Computed values

Formula & Space group & Case & Method & Remark & Result \\
\hline
MoSTe & No. 156 & fixed TiSTe cell & DFT (LDA) & doubtful & density of states within about 0.2 eV of the Fermi level 0.346 states/eV per atom \\
Fe9Se8 & Fm-3m & - & SevenNet-l3i5 (machine-learned potential) & - & volume 18 Å³ per atom \\